Computed values

| Formula | Symmetry | System | Theory | DOS at EF [states/(eV atom)] |
|---|---|---|---|---|
| Rh | Fm-3m | randomly placed interstitial O atoms, 5.8 per 100 lattice sites | DFT (PBEsol) | 1.3 |
| Al3Sc | Pm-3m | randomly placed interstitial O atoms, 2.9 per 100 lattice sites | r2SCAN on PBEsol geometries | 0.31 |
| Ir | Fm-3m | free-standing 1 nm diameter [100] nanowire, 21 atoms per repeat | r2SCAN meta-GGA | 0.737 |
| TiSi2 | Cmcm | randomly placed interstitial O atoms, 6.1 per 100 lattice sites | LDA on PBEsol geometries | 0.35 |